[r2SCAN meta-GGA] Sc2NiZn3 (R-3m): interband imaginary permittivity ε″ at 0.5 eV = 55, interband imaginary permittivity ε″ at 0.75 eV = 38, interband imaginary permittivity ε″ at 1 eV = 25, interband imaginary permittivity ε″ at 1.25 eV = 22, interband imaginary permittivity ε″ at 1.5 eV = 16, interband imaginary permittivity ε″ at 2 eV = 16
[r2SCAN meta-GGA] CaLaB12 (Fm-3m): interband imaginary permittivity ε″ at 0.5 eV = 35, interband imaginary permittivity ε″ at 0.75 eV = 6.1, interband imaginary permittivity ε″ at 1 eV = 2.1, interband imaginary permittivity ε″ at 1.25 eV = 1.1, interband imaginary permittivity ε″ at 1.5 eV = 0.67, interband imaginary permittivity ε″ at 2 eV = 0.71
[r2SCAN meta-GGA] Zr3CdH (#221): interband imaginary permittivity ε″ at 3 eV = 16, interband imaginary permittivity ε″ at 5 eV = 4.4
[r2SCAN meta-GGA] Mg5Zn (#38): interband imaginary permittivity ε″ at 3 eV = 2.8, interband imaginary permittivity ε″ at 5 eV = 0.55
[r2SCAN meta-GGA] Nb2VRh (#40): interband imaginary permittivity ε″ at 3 eV = 17, interband imaginary permittivity ε″ at 5 eV = 13
[r2SCAN meta-GGA] Sc4PdGe3 (Pmm2): interband imaginary permittivity ε″ at 0.5 eV = 52, interband imaginary permittivity ε″ at 0.75 eV = 47, interband imaginary permittivity ε″ at 1 eV = 29, interband imaginary permittivity ε″ at 1.25 eV = 21, interband imaginary permittivity ε″ at 1.5 eV = 21, interband imaginary permittivity ε″ at 2 eV = 15
[r2SCAN meta-GGA] NiPdCu2 (P4/mmm): interband imaginary permittivity ε″ at 0.5 eV = 66, interband imaginary permittivity ε″ at 0.75 eV = 42, interband imaginary permittivity ε″ at 1 eV = 54, interband imaginary permittivity ε″ at 1.25 eV = 40, interband imaginary permittivity ε″ at 1.5 eV = 30, interband imaginary permittivity ε″ at 2 eV = 18
[r2SCAN meta-GGA] Ca5Bi (#65): interband imaginary permittivity ε″ at 0.5 eV = 25, interband imaginary permittivity ε″ at 0.75 eV = 20, interband imaginary permittivity ε″ at 1 eV = 23, interband imaginary permittivity ε″ at 1.25 eV = 22, interband imaginary permittivity ε″ at 1.5 eV = 17, interband imaginary permittivity ε″ at 2 eV = 10
[r2SCAN meta-GGA] BaLaPt2Zn2 (#164): interband imaginary permittivity ε″ at 3 eV = 10, interband imaginary permittivity ε″ at 5 eV = 3.9
[r2SCAN meta-GGA] ZrRhPd (#8): interband imaginary permittivity ε″ at 0.5 eV = 33, interband imaginary permittivity ε″ at 0.75 eV = 34, interband imaginary permittivity ε″ at 1 eV = 31, interband imaginary permittivity ε″ at 1.25 eV = 28, interband imaginary permittivity ε″ at 1.5 eV = 26, interband imaginary permittivity ε″ at 2 eV = 25
[r2SCAN meta-GGA] SrAu11Sn (C2/m): interband imaginary permittivity ε″ at 0.5 eV = 104, interband imaginary permittivity ε″ at 0.75 eV = 74, interband imaginary permittivity ε″ at 1 eV = 49, interband imaginary permittivity ε″ at 1.25 eV = 33, interband imaginary permittivity ε″ at 1.5 eV = 22, interband imaginary permittivity ε″ at 2 eV = 13
[r2SCAN meta-GGA] Ba2SrCu2 (#127): interband imaginary permittivity ε″ at 3 eV = 5.8, interband imaginary permittivity ε″ at 5 eV = 2.7